Calculated properties

* O vacancy near the o-Hf0.5Zr0.5O2(100)/a-SiO2 interface, 5.0 Å into the amorphous SiO2 from interface 1, total charge 0, reaction: Si-Si + HF → Si-F + H-Si: r2SCAN+rVV10 (remark: one path at one site in one model; may include a change elsewhere in the stack; not checked against measurements) forward barrier 1.25 eV, reverse barrier 3.08 eV, reaction energy (final less initial state) -1.82 eV
* La,Nb-codoped polar orthorhombic HfO2 (Pca2₁) with 6.25% La and 6.25% Nb on the cation sites, biaxially strained (-2%) (001) film, single Hf28La2Nb2O64 SQS, coherent polarization reversal by exchange of the polar and nonpolar spacer layers: HSE06 on r2SCAN+rVV10 geometries (remark: not checked against measurements) switching barrier 55.0 meV per formula unit
* clean InP(110) slab, band of the Mo-Cl stretch of Cl bonded to Mo (one mode per cell) at the reacting site after the step MoO2Cl2 → MoO2Cl* + Cl*, simulation cell of 1.5 nm²: PBEsol (remark: the product may have lower forms) harmonic wavenumber 447 cm-1
* AlN (0001) surface, H-covered, reaction H* + H* → H2(g) (recombinative desorption) at two neighbouring top atoms (Al-H and Al-H), 3/4 of top-layer atoms capped by H, 1.00 nm² supercell: transition-state theory on RPBE//r2SCAN+rVV10 (remark: r2SCAN+rVV10 missed its lab check on barriers; a higher saddle may lie on the way; the products lie above the transition state) log10 of the rate constant of crossing the barrier in s⁻¹ (1100 °C) 5.7, log10 of the rate constant of crossing the barrier in s⁻¹ (1350 °C) 6.9, log10 of the rate constant of crossing the barrier in s⁻¹ (1600 °C) 7.8
* monoclinic zirconia, complex formed by aluminum on the zirconium site and chlorine on the oxygen site, charge -1, spin 1/2, on the O site with 3 Zr at a mean 2.09 Å, about C1 symmetry, nucleus: Zr with 7 O at 2.03 to 2.33 Å, 3.96 Å from the atom with the most spin: HSE06 (remark: hardly checked against measurements for such a metal; much of the isotropic part may be the PAW potential's error; the isotropic part is numerically unsure by about 3 MHz; the orbital term is left out, and may be large; the isotropic part lacks core polarization) principal ⁹¹Zr hyperfine value (smallest in size) 4.34 MHz, principal ⁹¹Zr hyperfine value (middle in size) 4.90 MHz, principal ⁹¹Zr hyperfine value (largest in size) 6.96 MHz
* MgZnO2 (Pmc21) with Hf on 6.25% of the Mg sites (1.3×10²¹ cm⁻³), ordered alloy, periodic array of neutral dopants, at the undoped r2SCAN lattice, no spin-orbit coupling: r2SCAN (remark: the same calculation in HSE06 missed its lab check) optical effective mass along a (undoped host with as many electrons in rigid bands) 0.591 m_e, optical effective mass along b (undoped host with as many electrons in rigid bands) 0.612 m_e, optical effective mass along c (undoped host with as many electrons in rigid bands) 0.599 m_e
* pristine monoclinic HfO2(-111), one impact of a neutral 25 eV Ar atom, impact at θi = 30°, aimed 0.55 Å off Hf lying 1.2 Å below the top and 1.68 Å off O lying 0.6 Å below the top, slab held at 0 K, depths counted downward from the highest host atom, negative above it: r2SCAN molecular dynamics (remark: one trajectory, not a mean) distance from the projectile to its nearest atom (at 1.2 fs) 3.42 Å, distance from the projectile to its nearest atom (at 7.1 fs) 3.12 Å, distance from the projectile to its nearest atom (at 13 fs) 2.93 Å, distance from the projectile to its nearest atom (at 18.9 fs) 2.47 Å, distance from the projectile to its nearest atom (at 24.9 fs) 1.88 Å, distance from the projectile to its nearest atom (at 30.2 fs) 1.60 Å
* [Mn(C2H4NO2)(OH)(H2O)3] in water, octahedral, sextet, ligand bound by 1 amine N and 1 carboxyl O; ligand, in any protonation state: glycinate: B3LYP-D4/C-PCM with 12 explicit outer waters mean bond length from Mn to the ligand's carboxyl O 2.239 Å, mean bond length from Mn to the ligand's amine N 2.287 Å, mean bond length from Mn to hydroxide 2.095 Å, mean bond length from Mn to water 2.280 Å, number of hydrogen bonds donated to the outer waters 7, number of hydrogen bonds accepted from the outer waters 7